Computed values

According to HSE06 ΔSCF on r²SCAN+rVV10 geometries, a surface Ge atom (bonded to 4 Ge, and to Al of the adsorbate; 1.6 Å below the adsorbate-free surface's top heavy atom) beside intact adsorbed AlMe3 on bare Ge(100), with buckled dimers (p(2×2)) (coverage 0.78 per nm²) (remark: its lab check passed, but had no case like this; a 3p hole stands in for the 3d one; at best metastable, as a reacted form is lower) has a BE(Ge 3d5/2) relative to E_vac of the surface prior to adsorption (single-line experimental calibration) of 34.06 eV and a ΔBE(Ge 3d5/2) vs. the substrate peak of 0.24 eV.
According to HSE06 ΔSCF on r²SCAN+rVV10 geometries, a surface Ge atom (bonded to 3 Si, and to Si of the adsorbate; 0.5 Å below the adsorbate-free surface's top heavy atom) beside reacted SiCl4 (split into Cl3Si (on Ge) and Cl (on Si)) on bare Si0.5Ge0.5(100), with buckled dimers (p(2×2)) (coverage 0.82 per nm²) (remark: its lab check passed, but had no case like this; one random arrangement of the alloy; a 3p hole stands in for the 3d one; other products may be lower) has a BE(Ge 3d5/2) relative to E_vac of the surface prior to adsorption (single-line experimental calibration) of 34.18 eV and a ΔBE(Ge 3d5/2) vs. the substrate peak of 0.24 eV.